orthorhombic Zr2PdPt3Si4 (zirconium palladium platinum silicide) (No. 21) was studied in DFT (PBEsol), where its volume equals 15.7 Å³ per atom.

A two-dimensional crystal of TeAsCl was studied in WC (remark: doubtful), where its ionization potential equals 6.76 eV.

Within DFT (PBEsol), Mn substituting for Pt (site 1 of 3) in Sr2Pt4Zn3Ga (C222) (1 in 12) is found to have a density of states within about 0.4 eV of the Fermi level of 0.420 states/eV per atom, a spin polarisation near the Fermi level of -11.90 %, a net spin moment of the cell of 3.576 μB and a largest spin moment on one atom of 3.641 μB.

Within r2SCAN+rVV10, orthorhombic germanium(II) sulfide (GeS) (No. 38) is found to have a density of states within about 0.4 eV of the Fermi level of 0.067 states/eV per atom.